Calculated properties

When ordered In<sub>0.4</sub>Ga<sub>0.2</sub>Al<sub>0.4</sub>P in #160 is calculated with DFT (PBEsol), the a-axis length is 3.976 Å, the c is 48.82 Å, the ρ<sub>calc</sub> is 3.787 g/cc, the ⟨d<sub>NN</sub>⟩ is 2.394 Å and the average distance d<sub>avg</sub> from In to the 4 nearest atoms is 2.502 Å.

We ran DFT (PBE) on iodine on the selenium site in ordered Mg<sub>0.5</sub>Zn<sub>0.5</sub>S<sub>0.5</sub>Se<sub>0.5</sub> in #25 (substitution level 1/8) and found that its a-axis length is 4.079 Å, its unit cell dimension b is 4.091 Å, its c is 5.773 Å, its avg. dopant–NN distance (4 neighbors) is 2.905 Å and its per-atom volume change ΔV/V<sub>0</sub> is 3.129 %.

When a 2D form of BiSbS<sub>3</sub> is calculated with DFT (PBEsol), the a-axis length is 3.920 Å, the unit cell dimension b is 6.878 Å, the ⟨d<sub>NN</sub>⟩ is 2.652 Å, the height difference Δz between the highest and lowest atoms is 6.528 Å and the average distance d<sub>avg</sub> from Sb to the 3 nearest atoms is 2.585 Å.

We ran DFT (PBE) on CoZrP2 in P4/nmm and found that its a-axis length is 3.596 Å, its c is 8.912 Å, its ρ<sub>calc</sub> is 6.114 g/cc, its ⟨d<sub>NN</sub>⟩ is 2.440 Å and its minimum interatomic distance is 2.239 Å.

When BiNaAsBr in #160 is calculated with PBE+D3(BJ), the a-axis length is 4.120 Å, the c is 22.62 Å, the ρ<sub>calc</sub> is 5.793 g/cc, the ⟨d<sub>NN</sub>⟩ is 2.825 Å and the average interlayer spacing is 7.540 Å.

We ran DFT (PBEsol) on VYO<sub>4</sub> in #141 and found that its a-axis length is 7.100 Å, its c is 6.237 Å, its ρ<sub>calc</sub> is 4.306 g/cc, its ⟨d<sub>NN</sub>⟩ is 1.802 Å and its minimum interatomic distance is 1.705 Å. In experiments on VYO4 (I41/amd), a = 7.105, c = 6.29 Å (wakefieldite) and the density is 4.22 g/cm³ (298 K).

We ran PBE+D3(BJ) on 2H-WSSe and found that its a-axis length is 3.215 Å and its c is 12.44 Å.

When CdBe<sub>5</sub>O<sub>6</sub> in #8 is calculated with DFT-LDA, the a-axis length is 9.926 Å, the unit cell dimension b is 2.741 Å and the c is 7.615 Å.

When RhAsI in #156 is calculated with PBE+D3(BJ), the a-axis length is 3.778 Å.

We ran DFT (PBE) on nitrogen on the oxygen site (site 1 of 10) in Ta<sub>3</sub>SbO<sub>10</sub> in #6 (doped with 5% nitrogen) and found that its a-axis length is 3.880 Å, its unit cell dimension b is 3.874 Å, its c is 13.18 Å, its avg. dopant–NN distance (2 neighbors) is 2.047 Å and its per-atom volume change ΔV/V<sub>0</sub> is 0.125 %.

We ran DFT (PBEsol) on 2H-InCuO<sub>2</sub> in #194 and found that its a-axis length is 3.299 Å and its c is 11.51 Å.

We ran DFT (PBEsol) on lead on the arsenic site in CuYAsP in #129 (doped with 25% lead) and found that its a-axis length is 3.863 Å, its c is 9.572 Å, its avg. dopant–NN distance (8 neighbors) is 2.925 Å and its per-atom volume change ΔV/V<sub>0</sub> is 3.845 %.

When bismuth on the tellurium site (site 1 of 4) in MoTi<sub>3</sub>Se<sub>4</sub>Te<sub>4</sub> in #156 (doped with 25% bismuth) is calculated with rev-vdW-DF2, the a-axis length is 3.502 Å, the c is 27.29 Å, the avg. dopant–NN distance (3 neighbors) is 3.061 Å and the per-atom volume change ΔV/V<sub>0</sub> is -0.063 %.

When TiNbSi4 in Amm2 is calculated with DFT (PBEsol), the a-axis length is 3.580 Å, the unit cell dimension b is 3.528 Å, the c is 13.59 Å, the ρ<sub>calc</sub> is 4.895 g/cc, the ⟨d<sub>NN</sub>⟩ is 2.505 Å and the minimum interatomic distance is 2.412 Å.

We ran DFT (PBE) on HfZrTi2O8 in Pm and found that its a-axis length is 6.238 Å, its unit cell dimension b is 3.896 Å and its c is 9.381 Å.

When ReMoS<sub>4</sub> in #12 is calculated with PBE+D3(BJ), the a-axis length is 24.67 Å, the unit cell dimension b is 3.110 Å, the c is 5.443 Å, the ρ<sub>calc</sub> is 6.689 g/cc, the ⟨d<sub>NN</sub>⟩ is 2.385 Å and the ∠(a, c) of the conventional cell is 102.6 °.